First-principles data

antipolar orthorhombic (Pbca) Hf0.5Zr0.5O2 with Y on 6.25% of the cation sites and compensating vacancies on 1.56% of the O sites, clamped to the polar phase's (111) plane at -2% biaxial strain, in its own lowest orientation, one quasi-random Hf15Zr15Y2O63 cell
functional: PBEsol
remark: not checked against measurements
shortest edge of the pseudocubic cell: 4.988 Å
middle edge of the pseudocubic cell: 5.053 Å
longest edge of the pseudocubic cell: 5.206 Å